r2SCAN gives Ru at the Mo(110)/TiN(111) coincidence interface with N-terminated TiN (one solute per 0.98 nm² of interface, lattice-matched at 14:13 surface cells with a 0.8° twist, mismatch strain of 0.2% and -2.7% taken up by TiN) (remark: not checked against measurements; an idealized interface, with no sites tried inside the TiN; the fracture surfaces are metastable) a fracture-surface segregation energy of a solute in Mo, from a bulk substitutional site to the Mo fracture surface, negative if bound of -1.01 eV.